First-principles data

r2SCAN predicts that CdZn2S2Se in R3m has an energy of formation of -0.83 eV/atom.
HSE06 predicts that Mo$_2$AuSe$_4$ in No. 227 (remark: not the ground state) has an energy of formation of -0.31 eV/atom.
r2SCAN gives Ta4Ru3Co in I4/mmm an energy of formation of -0.29 eV/atom.
r2SCAN+SOC predicts that CaCdGa$_3$ in No. 119 has an energy of formation of -0.38 eV/atom.
PBEsol gives GaAl$_4$N$_2$As$_3$ in No. 119 an energy of formation of -0.42 eV/atom.
PET-OMat-S (machine-learned potential) predicts that Ni$_3$PdInBi in No. 187 has an energy of formation of 0.07 eV/atom.
r2SCAN+rVV10 predicts that Al$_2$Ga$_4$SbPAs$_4$ in No. 8 has an energy of formation of -0.44 eV/atom.
WC predicts that CaGaPb in P63/mmc (remark: doubtful: it includes the strain energy of another functional's geometry) has an energy of formation of -0.46 eV/atom.
rVV10 gives C$_{10}$H$_8$ClNO$_2$S in No. 2 an energy of formation of -0.15 eV/atom.
r2SCAN predicts that Ba$_3$Bi$_2$Sb$_4$ in No. 15 (remark: doubtful: it includes the strain energy of another functional's geometry) has an energy of formation of -0.74 eV/atom.
MACE-MPA-0 (machine-learned potential) gives V$_4$CrRu in No. 123 an energy of formation of -0.22 eV/atom.
HSE06 predicts that ordered MgPbS$_{0.5}$Se$_{1.5}$ in No. 156 has an energy of formation of -0.90 eV/atom.